Calculated properties

Crystal, Symmetry, System, Functional, Total magnetic moment per cell [Bohr magnetons], Largest atomic spin magnetic moment [Bohr magnetons]
Sc₂H₂ClBr₃, No. 156, "neutral Sc vacancy (site 1 of 2), periodic cell with 32 atoms", TM, 1, 0.198